When Fe₂Co₂Al₇ (I4/mmm) is calculated with r2SCAN, with faces that a learned potential relaxed and DFT didn't, the formation energy of a 5 nm particle, from slabs that a learned potential relaxed and DFT didn't is -0.146 eV per atom.